First-principles data

HfO2 (Pca21), interstitial O, charge +1, spin 1/2, about C1 symmetry, nucleus: O with 4 Hf at 2.13 to 2.30 Å, 2.54 Å from the atom with the most spin / HSE06 (remark: this charge is never the stable one; the electron may be partly the host's own) / PAW-sphere p spin population of the atom 0.013 electrons
α-Al2O3 (R-3c), As on Al's site, charge +1, spin 1/2, about C3 symmetry, nucleus: O with 3 Al at 1.87 to 1.99 Å and 1 As at 1.93 Å, 1.93 Å from the atom with the most spin, mean of 3 alike / HSE06 (remark: this charge is never the stable one) / PAW-sphere p spin population of the atom 0.116 electrons
quartz (silica) (P3$_{2}$21, #154), Ga$_{Si}$-H$_{i}$, charge -1, spin 1/2, about C1 symmetry, nucleus: O with 1 Si at 1.58 Å and 1 Ga at 1.84 Å, 1.84 Å from the atom with the most spin / HSE06 (remark: this charge is never the stable one) / PAW-sphere p spin population of the atom 0.060 electrons
sinoite (disilicon dinitride oxide), point defect Fe$_{Si}$, charge -2, spin 2, about C1 symmetry, nucleus: N with 2 Si at 1.64 Å and 1 Fe at 1.98 Å, 1.98 Å from the atom with the most spin / HSE06 / PAW-sphere p spin population of the atom 0.022 electrons
beta-silicon nitride (P6$_{3}$/m, #176), Al$_{Si}$-O$_{i}$, charge 0, spin 1/2, about C1 symmetry, nucleus: O with 1 N at 1.44 Å and 1 Al at 1.99 Å, part of the defect and with the most spin / HSE06 / PAW-sphere p spin population of the atom 0.414 electrons